{"formula": "cubic HfAuGa", "sg": "F-43m", "xc": "WC", "mean electron mass [m_e]": 0.37}
{"formula": "tetragonal Na5AuO2Te", "sg": "P4/mmm", "xc": "TASK", "mean electron mass [m_e]": 0.81}
{"formula": "CuPN2", "sg": "I-42d", "xc": "DFT-LDA", "mean electron mass [m_e]": 0.43}
{"formula": "cubic K2NbAsO6", "sg": "Fm-3m", "xc": "vdW-DF3-opt1", "mean electron mass [m_e]": 0.35}
{"formula": "Na2GeTeO6", "sg": "R-3", "xc": "r²SCAN", "mean electron mass [m_e]": 0.58}
{"formula": "hexagonal LaTeF", "sg": "P63/mmc", "xc": "MN12-L", "mean electron mass [m_e]": 0.30}
{"formula": "monoclinic Ag3Al2GaO6", "sg": "C2/m", "xc": "GGA-PBEsol", "mean electron mass [m_e]": 0.44}
{"formula": "MgHgS2", "sg": "Cm", "xc": "DFT-LDA", "mean electron mass [m_e]": 0.15}
{"formula": "Ba2HgAsSb", "sg": "P21/m", "xc": "r²SCAN", "remark": "doubtful", "mean electron mass [m_e]": 0.27}
{"formula": "cubic LiBeP", "sg": "F-43m", "xc": "DFT-LDA", "mean electron mass [m_e]": 0.29}
{"formula": "triclinic ordered Zn0.5Cd0.5N6", "sg": "P1", "xc": "GGA-PBEsol", "mean electron mass [m_e]": 1.16}
{"formula": "triclinic CsKSb2SSe3", "sg": "P1", "xc": "GAM", "remark": "doubtful", "mean electron mass [m_e]": 0.61}